Simulation summary

crystal, case, theory, remark, result
amorphous InGaO_x (In/Ga = 2/1), "Ga atom (bonded to 5 O; 3.38 Å from the defect) at an O vacancy holding one H (charge +1; as H on metal; the missing O was bonded to 2 In and 2 Ga; nearest metals Ga at 1.8 Å, In at 2.2 Å, Ga at 2.3 Å, In at 2.4 Å and Ga at 3.4 Å)", r2SCAN meta-GGA, such values missed their lab check; a learned potential made the glass; the structure isn't a minimum in HSE06, C_Q (e²qQ/h) of ⁷¹Ga 8.4 MHz; asymmetry parameter of the nuclear quadrupole interaction 0.48
amorphous InGaZnO_x (In/Ga/Zn molar ratio 3/1/2), "Ga atom (bonded to 4 O; 2.88 Å from the defect) at an O vacancy with one H 2.8 Å away (charge -1; as H on metal; the missing O was bonded to 2 In, 1 Ga and 1 Zn; the metals nearest to the vacant site are In at 1.5 Å, In at 2.1 Å, Zn at 2.2 Å, Ga at 2.2 Å and Ga at 3.4 Å)", r2SCAN meta-GGA, "such values missed their lab check; a learned potential made the glass; metals trap two of the electrons, and in HSE06 such forms are almost never as stable as charge +1", C_Q (e²qQ/h) of ⁷¹Ga 33.3 MHz; asymmetry parameter of the nuclear quadrupole interaction 0.09
amorphous Ga-Zn oxide (Ga:Zn = 2:1), "Ga atom (bonded to 4 O; 2.90 Å from the defect) at interstitial H (charge +1; as a hydroxyl; nearest metals Ga at 2.4 Å, Ga at 2.4 Å, Ga at 2.6 Å, Ga at 2.9 Å and Ga at 2.9 Å)", LAK on r2SCAN geometries, such values missed their lab check; a learned potential made the glass; includes a lasting rearrangement of the glass, C_Q (e²qQ/h) of ⁷¹Ga 20.0 MHz
Ga2O3 in the amorphous phase, "Ga atom (bonded to 4 O at 1.78 to 1.89 Å), pristine, quenched model 8", r2SCAN meta-GGA, such values missed their lab check; a learned potential made the glass, C_Q (e²qQ/h) of ⁷¹Ga -23.6 MHz; asymmetry parameter of the nuclear quadrupole interaction 0.65
amorphous InGaZnO_x (In/Ga/Zn molar ratio 2/3/1), "Ga atom (bonded to 4 O; 3.34 Å from the defect) at interstitial H (charge -1; as a hydroxyl; nearest metals In at 2.6 Å, Ga at 2.6 Å, In at 2.7 Å, Ga at 2.8 Å and In at 2.8 Å)", HSE06 on r2SCAN geometries, "such values missed their lab check; a learned potential made the glass; metals trap two of the electrons, and in HSE06 such forms are almost never as stable as charge +1; includes a lasting rearrangement of the glass; the sign means little, as η is near 1", C_Q (e²qQ/h) of ⁷¹Ga -12.2 MHz
amorphous In-Ga oxide (In:Ga = 1:5), "Ga atom (bonded to 5 O; to 4 O without the defect; 3.85 Å from the defect) at an O vacancy (charge +2; the missing O was bonded to 2 In and 2 Ga; nearest metals Ga at 1.7 Å, Ga at 2.2 Å, In at 2.5 Å, In at 2.9 Å and Ga at 3.1 Å)", r2SCAN meta-GGA, "such values missed their lab check; a learned potential made the glass; includes a lasting rearrangement of the glass; the sign means little, as η is near 1", C_Q (e²qQ/h) of ⁷¹Ga 24.4 MHz; asymmetry parameter of the nuclear quadrupole interaction 0.98
amorphous GaZnO_x (Ga/Zn = 5/1), "Ga atom (bonded to 5 O; 3.99 Å from the defect) at an O vacancy (charge 0; the missing O was bonded to 3 Ga; nearest metals Ga at 1.6 Å, Ga at 1.7 Å, Ga at 2.1 Å, Zn at 2.8 Å and Ga at 3.0 Å)", LAK on r2SCAN geometries, such values missed their lab check; a learned potential made the glass, C_Q (e²qQ/h) of ⁷¹Ga -16.6 MHz
amorphous InGaO_x (In/Ga = 1/2), "Ga atom (bonded to 5 O; to 4 O without the defect; 2.53 Å from the defect) at interstitial H (charge -1; as a hydroxyl; nearest metals Ga at 2.4 Å, Ga at 2.5 Å, Ga at 2.6 Å, Ga at 2.6 Å and In at 2.8 Å)", LAK on r2SCAN geometries, "such values missed their lab check; a learned potential made the glass; metals trap two of the electrons, and in HSE06 such forms are almost never as stable as charge +1; includes a lasting rearrangement of the glass", C_Q (e²qQ/h) of ⁷¹Ga -17.0 MHz